1. Ni$_{3}$AuSn$_{2}$ (space group P6/mmm, No. 191), constrained to the Ni$_{3}$InSn$_{2}$ lattice: r2SCAN basal-plane ρλ 22.07 10⁻¹⁶ Ω m², ρ$_{0λ}$ along c 9.562 10⁻¹⁶ Ω m²
2. AgSbO$_{2}$ (space group C2/c, No. 15), constrained to the NaSbO$_{2}$ lattice: r2SCAN+D4 lowest optical phonon frequency at Γ (imaginary shown as negative) 43.76 cm-1, average high-frequency dielectric constant 6.074, polarization-averaged long-wavelength refractive index 2.465
3. HfPt$_{2}$Au (space group I4/mmm, No. 139), +1% (001) biaxial strain, out-of-plane dimension fixed: PET-MAD-S 1.6 (machine-learned potential) E(ε) − E(0) 4.115 meV atom⁻¹, ⟨σ$_{∥}$⟩ (tension positive) 3.866 GPa
4. Ti$_{2}$ZrS$_{3}$Se$_{3}$ (space group P3m1, No. 156), pressurized to 2 GPa: rVV10 atomic volume 21.1 Å^3/atom
5. Fe$_{2}$Si (space group P-3m1, No. 164), +0.5% (0001) biaxial strain: PBEsol strain perpendicular to the (0001) plane -0.298 %
6. Ag$_{2}$InBSe$_{4}$ (space group I-4, No. 82): PET-OMAD-S (machine-learned potential) K$_{0}$ 64 GPa
7. Ca$_{3}$InO (space group Pm-3m, No. 221), pressurized to 2 GPa: LDA atomic volume 20.9 Å^3/atom
8. Ir2RhCu (space group Pmm2): r2SCAN average DOS within approximately ±0.2 eV of the Fermi level 0.994 states/eV per atom, average band velocity magnitude at E$_{F}$ 3.569 10⁵ m/s, Drude plasma energy ħω_p averaged over directions 5.835 eV, ρ$_{0λ}$ averaged over transport directions 7.075 10⁻¹⁶ Ω m²
9. Na2HgSiS4 (space group I-42m): vdW-DF3-opt2 formation enthalpy -0.84 eV atom⁻¹
10. Na$_{2}$ZnSiS$_{2}$Se$_{2}$ (space group Fmm2, No. 42), -1.2% (010) biaxial strain: r2SCAN a-axis lattice constant 7.448 Å, lattice parameter b 7.810 Å, lattice parameter c 13.09 Å, ρ 3.154 g/cc, average nearest-neighbor distance 2.340 Å, shortest Si nearest-neighbour distance 2.141 Å
11. NaBaAlH$_{6}$ (space group F-43m, No. 216): DD-r2SCANH calculated band-gap energy 4.97 eV
12. GeSi$_{3}$ (space group P3m1, No. 156), +1.2% (0001) biaxial strain: Tersoff (force field) atomic volume 21.0 Å^3/atom
13. Sc$_{5}$Nb$_{2}$O$_{12}$ (space group C2/m, No. 12), -1.5% (100) biaxial strain: PET-MAD-S 1.6 (machine-learned potential) lowest optical phonon frequency at Γ (imaginary shown as negative) 105.0 cm-1
14. LuHfZr2N (space group P4/mmm): PET-MAD-S 1.6 (machine-learned potential) atomic volume 19.3 Å^3/atom
15. CuAu (space group P-3m1), on the lattice of PtAu: r2SCAN average nearest-neighbor distance 2.670 Å, mean bond length between the Cu site and its 12 nearest neighbours 2.734 Å
16. TiMnPt$_{2}$ (space group I4/mmm, No. 139): HISS calculated band-gap energy 0.00 eV